Computed values

crystal; space group; theory; interband ε2 (3 eV); interband ε2 (5 eV)
TiNi12Sn3; P4/mmm; DFT-r2SCAN; 12; 7.8